{"compound": "2H-MoTe2 (P63/mmc) with 6.25% of the Te atoms replaced by O (1.6×10²¹ cm⁻³)", "system": "layered bulk, neutral dopants in a periodic supercell, undoped r2SCAN+rVV10 lattice parameters, without SOC", "method": "r2SCAN on r2SCAN+rVV10 geometries", "remark": "not checked against measurements", "doped-to-undoped conduction band velocity ratio at the filling level for one electron per dopant, corrected for supercell band folding": 0.66, "fraction of spectral weight remaining in the unfolded conduction band at the one-electron-per-dopant filling level [%]": 74, "O-projected weight of the conduction band at the EF expected for one electron per dopant [%]": 1.3, "pre-doping CB weight on the replaced atom at EF for 1 e⁻ per dopant [%]": 1.0}
{"compound": "P42/nmc tetragonal Hf0.5Zr0.5O2 containing 6.25% yttrium and 6.25% tantalum on the metal sites", "system": "epitaxially strained to the (001) plane of the polar phase at 0% biaxial strain, in its own lowest-energy orientation, single Hf14Zr14Y2Ta2O64 SQS", "method": "HSE06 on r2SCAN+rVV10 geometries", "remark": "not checked against measurements", "HOMO energy relative to the polar Pca2_1 film, anion-aligned [eV]": -0.15, "E_CBM − E_CBM(polar Pca21 film), aligned at the anions [eV]": 0.08}